Calculated properties

reaction Hf(CH3O)(MeCp)2* → Hf(CH3O)(MeCp)* + (MeCp)* on Si-terminated HfSi(210) (axes b < c < a) / rev-vdW-DF2 (remark: DFT didn't follow the whole path) / r(Hf···C) of the scissile bond in the transition structure 2.81 Å / ν‡ (magnitude of the imaginary frequency, fixed slab) 70 cm⁻¹ / Q_ads^TS (Bader, net) -0.14 e / ZPE difference between transition state and initial state -0.08 eV